## orthorhombic Rb4PdPtH4 in Cmmm, orthorhombic
mBEEF results
calculated direct band gap: 1.391 eV

## orthorhombic AgAuSn8 in C222, orthorhombic, under biaxial strain of +2% in the (100) plane
vdW-DF-cx results
mean atomic volume: 26.3 Å^3/atom

## trigonal Ga6P4AsSb in P3m1, trigonal, in the In6P4AsSb lattice
r²SCAN results
calculated bandgap: 0.00 eV

## AuGeAs in P3m1
HSE06 results
mean atomic volume: 19.2 Å^3/atom

## rhombohedral KNaPb2Br6 in R3, rhombohedral, +0.8% axial strain in the [1-100] direction
r2SCAN+rVV10 results
E_strain: 0.079 meV per atom
tension-positive uniaxial stress: 0.092 GPa

## CrB-type yttrium monosilicide
PET-OMAD-S (machine-learned potential) results
E_form: -0.93 eV per atom
measured: formation enthalpy = -135 kJ/mol (298 K)

## MoP in P-6m2, +1.5% biaxial strain in the (0001) plane, other dimensions held
MS2 results
DOS near EF (about ±0.2 eV): 0.422 states/eV per atom
average Fermi velocity: 5.787 10⁵ m/s
E_strain: 9.304 meV per atom
average in-plane normal stress (+ tensile, − compressive): 6.722 GPa

## monoclinic Be2Hg2Se3S in Pm, monoclinic
HISS results
calculated bandgap: 1.79 eV

## cubic boron nitride in F-43m, cubic
PBEsol results
longitudinal sound velocity vl (polycrystalline): 16.06 km s⁻¹
S-wave velocity of the polycrystalline material: 10.52 km s⁻¹
Debye temperature from elastic wave velocities: 1902 K
measured: longitudinal speed of sound = 16000 m/s (zinc blende, orientational average, inelastic X-ray scattering), transverse speed of sound = 10780 m/s (zincblende, orientational average, from measured elastic moduli), Debye temperature = 1700 K (zincblende)

## orthorhombic Al3B2As5 in Imm2, orthorhombic
rVV10 results
directionally averaged hole effective mass (harmonic mean): 0.208 m₀

## rocksalt zirconium carbide in Fm-3m, cubic
r²SCAN results
DOS near EF (about ±0.4 eV): 0.136 states/eV per atom
isotropic shear modulus μ (Hill approximation): 172.4 GPa
modulus of elasticity (Hill average): 414.2 GPa
elastic constant C11: 473.6 GPa
elastic constant C12: 109.4 GPa
elastic constant C44: 166.3 GPa
measured: shear modulus = 170 GPa (cubic, polycrystal, 293 K), Young's modulus = 407 GPa (cubic, polycrystal, 293 K), C11 = 472 GPa (single crystal, 298 K, carbon-deficient, ZrC0.89 to ZrC0.94), C12 = 98.7 GPa (cubic, single crystal, 298 K), C44 = 159.3 GPa (cubic, single crystal, 298 K)

## cubic zinc telluride in F-43m, cubic, [001], [110] shear strain component = +1.5%
r²SCAN results
E_strain: 0.676 meV per atom
shear component of the stress tensor: 0.505 GPa

## W5Mo3 in Im-3m
PBEsol+DMFT results
largest local d moment surviving at long times in the paramagnet: 0.000 μ_B
maximum equal-time d-shell moment: 1.713 μ_B
quasi-particle mass in units of the bare band mass: 1.044

## tetragonal Hf2RuNi in P4/mmm, tetragonal
HSE06 results
DOS near EF (about ±0.2 eV): 0.530 states/eV per atom
average Fermi velocity: 5.114 10⁵ m/s

## tetragonal MgLi4P2 in P42/mnm, tetragonal
r2SCAN+D3(BJ) results
calculated bandgap: 0.85 eV

## orthorhombic SnPb4Si3 in Amm2, orthorhombic
r²SCAN results
mass density: 6.739 g/cc
average nearest-neighbor distance ⟨dNN⟩: 2.600 Å
lattice parameter a: 4.571 Å
lattice constant b: 8.096 Å
c: 13.74 Å
average distance between Sn and its 4 nearest neighbours: 2.930 Å